First-principles data

r2SCAN+rVV10 gives rhombohedral MgBe₂MoO₆ in R-3 an average volume per atom of 9 Å^3/atom.